{"formula": "BaCaZn2Sn2", "sg": "P-3m1", "case": "(11-20) surface, 4.7 Å film", "xc": "PBEsol", "mean distance to the nearest neighbour [Å]": 2.851, "distance between the film's outermost nuclei [Å]": 3.378, "shortest distance between two atoms [Å]": 2.675}
{"formula": "CdGa2GeO6", "sg": "C2/c", "case": "(001) surface, 7.9 Å film", "xc": "r2SCAN", "mean distance to the nearest neighbour [Å]": 1.861, "distance between the film's outermost nuclei [Å]": 7.149, "shortest distance between two atoms [Å]": 1.741}
{"formula": "orthorhombic Ag4Cu", "sg": "Cmcm", "case": "(100)-oriented surface, 5.9 Å thin film", "xc": "r2SCAN", "mean distance to the nearest neighbour [Å]": 2.734, "distance between the film's outermost nuclei [Å]": 4.170, "shortest distance between two atoms [Å]": 2.589}
{"formula": "rhombohedral Zr3NbC2N2", "sg": "R-3m", "case": "(11-20)-oriented surface, 8.1 Å thin film", "xc": "r2SCAN", "mean distance to the nearest neighbour [Å]": 2.175, "distance between the film's outermost nuclei [Å]": 6.404, "shortest distance between two atoms [Å]": 2.069}
{"formula": "Mg2RhAl3", "sg": "P63/mmc", "case": "(10-10) surface, 13.6 Å film", "xc": "r2SCAN", "mean distance to the nearest neighbour [Å]": 2.709, "distance between the film's outermost nuclei [Å]": 12.21, "shortest distance between two atoms [Å]": 2.568}
{"formula": "trigonal Li6NCl3", "sg": "P-3m1", "case": "(11-20)-oriented surface, 5.4 Å thin film", "xc": "HSE06", "mean distance to the nearest neighbour [Å]": 2.159, "distance between the film's outermost nuclei [Å]": 5.107, "shortest distance between two atoms [Å]": 1.855}
{"formula": "orthorhombic YbMgGe", "sg": "Pnma", "case": "(100)-oriented surface, 10.8 Å thin film", "xc": "r2SCAN", "mean distance to the nearest neighbour [Å]": 2.831, "distance between the film's outermost nuclei [Å]": 10.21, "shortest distance between two atoms [Å]": 2.687}
{"formula": "hexagonal La3Co3Sb", "sg": "P63/m", "case": "(0001)-oriented surface, 4.2 Å thin film", "xc": "PBEsol", "mean distance to the nearest neighbour [Å]": 2.261, "distance between the film's outermost nuclei [Å]": 2.346, "shortest distance between two atoms [Å]": 2.084}
{"formula": "trigonal RbScHgBr6", "sg": "P312", "case": "(11-20)-oriented surface, 3.5 Å thin film", "xc": "HSE06", "mean distance to the nearest neighbour [Å]": 2.604, "distance between the film's outermost nuclei [Å]": 3.584, "shortest distance between two atoms [Å]": 2.455}
{"formula": "monoclinic Ti4CuSi4", "sg": "C2/m", "case": "(010)-oriented surface, 5.4 Å thin film", "xc": "r2SCAN", "mean distance to the nearest neighbour [Å]": 2.416, "distance between the film's outermost nuclei [Å]": 3.796, "shortest distance between two atoms [Å]": 2.314}
{"formula": "CaZn3Al", "sg": "I4mm", "case": "(100) surface, 10.4 Å film", "xc": "r2SCAN", "mean distance to the nearest neighbour [Å]": 2.634, "distance between the film's outermost nuclei [Å]": 9.066, "shortest distance between two atoms [Å]": 2.462}
{"formula": "monoclinic Sr4SSe3", "sg": "P2/c", "case": "(110)-oriented surface, 11.0 Å thin film", "xc": "HSE06", "mean distance to the nearest neighbour [Å]": 2.979, "distance between the film's outermost nuclei [Å]": 9.869, "shortest distance between two atoms [Å]": 2.831}